Computed values

one adsorbed nickel atom at a step with a triangular microfacet (B type) on the (0001) surface of hafnium; transition-state theory on PBEsol (remark: the same calculation in r2SCAN+rVV10 missed its lab check on barriers); downhill hop rate across the step edge, per path, 25 °C: 2.5e-12 s⁻¹; downhill hop rate across the step edge, per path, 100 °C: 1.7e-07 s⁻¹; downhill hop rate across the step edge, per path, 250 °C: 0.059 s⁻¹; downhill hop rate across the step edge, per path, 400 °C: 69 s⁻¹